DFT results

formula & symmetry & functional & result \\
\hline
KZn2AlO4 & I-42m & PBEsol & elastic stiffness coefficient c$_{33}$ 92.29 GPa; elastic stiffness coefficient c$_{44}$ 54.77 GPa; VRH Poisson's ratio 0.326; speed of sound (longitudinal, polycrystalline) 6.112 km/s; aggregate shear-wave velocity V$_{S}$ 3.106 km/s; Debye temperature from elastic wave velocities 448.4 K \\
Ti4RuCu & P4/mmm & PBEsol & elastic stiffness coefficient c$_{33}$ 192.8 GPa; elastic stiffness coefficient c$_{44}$ 86.61 GPa; direction-averaged Drude plasma frequency 3.824 eV; intraband plasma energy for polarisation parallel to the basal plane 4.311 eV; c-axis unscreened plasma energy 2.590 eV; direction-averaged resistivity scaling figure of merit (ρ$_{0λ}$) 12.81 10⁻¹⁶ Ω m² \\
Ga$_{6}$ScAlO$_{12}$ & R-3 & PBEsol & elastic stiffness coefficient c$_{33}$ 283.9 GPa; elastic stiffness coefficient c$_{44}$ 94.92 GPa; highest Γ-point phonon frequency of the simulation cell 714.5 cm⁻¹; excess enthalpy over a mechanical mixture of R-3 Ga$_{3}$ScO$_{6}$ and R-3 Ga$_{3}$AlO$_{6}$ -6.811 meV/atom; VRH Poisson's ratio 0.338; speed of sound (longitudinal, polycrystalline) 7.325 km/s \\
YSc$_{3}$GaN$_{5}$ & R3m & PBEsol & elastic stiffness coefficient c$_{33}$ 405.2 GPa; elastic stiffness coefficient c$_{44}$ 103.2 GPa; VRH Poisson's ratio 0.262; speed of sound (longitudinal, polycrystalline) 8.193 km/s; aggregate shear-wave velocity V$_{S}$ 4.652 km/s; Debye temperature from elastic wave velocities 684.2 K \\